Calculations on Ti3Sn7O20 (Cmmm, no. 65) with HSE06 (on a learned potential's structures, which DFT didn't relax again where its forces were small, with any size correction from that potential's own relaxations, and in HSE06's lattice) (remark: here with no correction for the supercell's size) yield a migration barrier for O by vacancies along the easiest path, by HSE06 of 1.42 eV.
Calculations on perovskite bismuth indate (Pna2_1, no. 33) with HSE06 (on a learned potential's structures, which DFT didn't relax again where its forces were small, with any size correction from that potential's own relaxations, and in HSE06's lattice) (remark: here with no correction for the supercell's size) yield a migration barrier for O by vacancies along the easiest path, by HSE06 of 0.48 eV.
With a search for hops corrected in HSE06 (with a learned potential, which alone relaxed some or all structures), we obtain for SnGeO4 (P21/c) (ion: O, by: vacancy, directions: 1) a migration barrier for O by vacancies along the easiest path, by HSE06 of 0.72 eV.
Calculations on pyrophanite (manganese metatitanate) (R-3, no. 148) with a search for hops corrected in HSE06 (with a learned potential, which alone relaxed some or all structures) (remark: here with no correction for the supercell's size) yield a migration barrier for O by vacancies along the easiest path, by HSE06 of 0.75 eV.
Calculations on Bi2CuFeO6 (R3, no. 146) with a search for hops corrected in HSE06 (with a learned potential, which alone relaxed some or all structures) yield a migration barrier for O by vacancies along the easiest path, by HSE06 of 0.68 eV.